First-principles data

## bare W(110), reaction Hf(MeCp)2Me(OMe) → C14H19HfO* + H* (by C-H scission; Hf(MeCp)2Me(OMe) = methoxo(methyl)bis(methylcyclopentadienyl)hafnium) at a full inhibitor layer of 3-hexyne (bound by hexyne → C6H9* + ½ H2; 3.4 per nm²), 1.48 nm² cell
r2SCAN+rVV10 results
remark: not checked against measurements
transition-state energy referenced to the reactants at infinite separation: 1.27 eV
energy barrier with respect to the adsorbed state: 2.01 eV
shift of the transition-state energy by the inhibitor, inhibited less uninhibited surface, each at its best site: 4.21 eV

## amorphous HfO₂ with 6.7 OH/nm², reaction HfCl4 → HfCl3* + Cl* at a full inhibitor layer of 2,2,6,6-tetramethyl-3,5-heptanedione (enol) (bound by Hthd + OH* → C11H19O2* + H2O; 1.7 per nm²), less one molecule per cell,, 1.19 nm² supercell
optB88-vdW//r2SCAN+rVV10 results
remark: not checked against measurements; one patch of a glass that a learned potential made
transition-state energy referenced to the reactants at infinite separation: -2.22 eV
energy barrier with respect to the adsorbed state: 0.27 eV
shift of the transition-state energy by the inhibitor, inhibited less uninhibited surface, each at its best site: -0.22 eV
reaction energy from the separated reactants to the adsorbed products: -2.75 eV

## amorphous Si3N4 with 4.3 NH2 and 4.3 NH per nm², reaction [C11H19O2]* + HfCl4 → Cl* + [C11H19O2]HfCl3 at a full inhibitor layer of 2,2,6,6-tetramethyl-3,5-heptanedione (enol) (bound by Hthd + NH2* → C11H19O2* + NH3; 1.7 per nm²), less one molecule per cell,, 1.16 nm² cell
optB88-vdW//r2SCAN+rVV10 results
remark: not checked against measurements; its edge-sharing tetrahedra may be unusually reactive; one patch of a glass that a learned potential made; the reference layer relaxed to a lower form; the slab has a lower form
transition-state energy referenced to the reactants at infinite separation: 0.49 eV
energy barrier with respect to the adsorbed state: 2.49 eV
reaction energy from the separated reactants to the adsorbed products: -1.48 eV
energy of the separated products relative to the separated reactants: -0.28 eV

## amorphous SiO₂ with 4.1 OH/nm², reaction Ru(tmm)(CO)3 → Ru(tmm)(CO)2* + CO (Ru(tmm)(CO)3 = tricarbonyl(trimethylenemethane)ruthenium) at a full inhibitor layer of butyltrihydroxysilane (bound by Si(nBu)(OH)3 + H* → SiC4H11O2* + H2O; 2.8 per nm²), less one molecule per cell,, 1.45 nm² supercell
ωB97M-V//r2SCAN+rVV10 results
remark: not checked against measurements; one patch of a glass that a learned potential made; the slab has a lower form
transition-state energy referenced to the reactants at infinite separation: 0.86 eV
energy barrier with respect to the adsorbed state: 1.58 eV
shift of the transition-state energy by the inhibitor, inhibited less uninhibited surface, each at its best site: 0.02 eV
reaction energy from the separated reactants to the adsorbed products: 0.71 eV
energy of the separated products relative to the separated reactants: 0.88 eV